We ran r2SCAN+rVV10 on acetic acid adsorbed on Ru(0001), with a full layer of H in fcc hollows (coverage 0.99 per nm², intact) and found that its shortest nonbonded distance from O of the adsorbed species to Ru of the substrate surface is 3.37 Å, its largest change in C-O bond length on adsorption is 0.004 Å, its largest change in C-H bond length on adsorption is 0.002 Å and its largest change in O-H bond length on adsorption is 0.002 Å.